Calculated properties

SrNi3Ga2 (space group Cmmm, no. 65) (spin-orbit: if heavy) was studied in anisotropic Eliashberg theory in r2SCAN, where its anisotropic Migdal–Eliashberg critical temperature Tc (r²SCAN, SOC-corrected where applicable) equals 0.8 K. HfZn2Ga (space group P4/mmm, no. 123) was studied in r2SCAN+rVV10, where its K0 equals 122 GPa. MgTa2N4 (space group Cmcm, no. 63) was studied in HSE06, of the electrons alone, at long wavelengths, where its Δn equals 0.433 and its n equals 3.018. Within HSE06 hybrid DFT, In6S7 (hexaindium heptasulfide) (space group P21/m, no. 11) (wavelength: 2000) is found to have a n(2000 nm, HSE06) of 2.88 and a birefringence at 2000 nm from the HSE06 band structure of 0.087. Ti3SnO (space group Pm-3m, no. 221) was studied in r2SCAN, with independent particles, where its optical constant k of the film at 193 nm equals 2.30, its thin-film refractive index (n) at λ = 193 nm equals 1.35 and its layer thickness d (OD = 3, λ = 193 nm) equals 48 nm. Within DD-RSH-CAM with spin-orbit coupling, Li3AuO3 (space group P42/mnm, no. 136) is found to have a calculated bandgap of 5.3 eV. A (10-1)-oriented surface of CsO3 (cesium ozonide) (space group P21/c, no. 14) was studied in r2SCAN meta-GGA, where its surface formation energy equals 0.1 J m⁻². AcAs (space group Fm-3m, no. 225) was studied in r2SCAN meta-GGA, where its magnetization M equals 0.0 μB per atom. Within r2SCAN meta-GGA, ScTi3N4 (space group R-3m, no. 166) is found to have a formation enthalpy of -2.0 eV per atom. The (010) surface of Ho3Rh3Ga8 (space group Immm) was studied in r2SCAN meta-GGA, where its surface formation energy equals 1.4 J m⁻². Y4AgHg3 (space group I4/mmm, no. 139) was studied in r2SCAN+rVV10, with independent particles, where its optical constant k of the film at 365 nm equals 2.54 and its thin-film refractive index (n) at λ = 365 nm equals 2.26. Within Ziman's formula (on r2SCAN's electron-phonon coupling, with PBEsol's spin-orbit correction), YbAuIn (space group P-62m, no. 189) is found to have a temperature coefficient of the phonon-limited resistivity at room temperature (r2SCAN, with any spin-orbit correction) of 0.342 % per K. Within r2SCAN meta-GGA, NdTb (space group P63/mmc, no. 194) is found to have a V/N of 34 Å³ per atom. Within r2SCAN meta-GGA, Nd2O2(CN2) (space group P-3m1) is found to have a lattice contribution to the thermal conductivity at room temperature, maximized over direction (Boltzmann equation, r2SCAN functional) of 10.81 W m⁻¹ K⁻¹. SrPbGeO4 (space group P212121, no. 19) was studied in r2SCAN meta-GGA, where its calculated Kane energy at the minimum direct band gap equals 1.26 eV. The (100) surface of Sc3Ga5O12 (space group Ia-3d) was studied in r2SCAN meta-GGA, where its surface formation energy equals 1.4 J m⁻².